{"formula": "dissociative attachment process e + MoF2 → F⁻ + MoF in the gas phase", "xc": "B2GP-PLYP-D3(BJ)//ωB97X-D3(BJ)", "remark": "not checked against measurements", "thermochemical threshold energy at 0 K [eV]": 1.92}
{"formula": "gas-phase dissociative ionization e⁻ + WF6(SMe2) → WF5(SMe2)⁺ + F + 2 e⁻", "xc": "r²SCAN-D4//ωB97X-D3(BJ)", "remark": "not checked against measurements", "thermochemical threshold energy at 0 K [eV]": 11.84}
{"formula": "ReO⁻ formation by electron attachment to gas-phase ReOF with loss of a neutral fluorine atom", "xc": "CCSD(T)//ωB97X-D3(BJ)", "remark": "not checked against measurements; some of this molecule's thresholds have a large triples correction", "thermochemical threshold energy at 0 K [eV]": 4.25}
{"formula": "CF⁻ formation by electron attachment to gas-phase CF2 with loss of a neutral fluorine atom", "xc": "B2GP-PLYP-D3(BJ)//ωB97X-D3(BJ)", "remark": "not checked against measurements", "thermochemical threshold energy at 0 K [eV]": 4.75}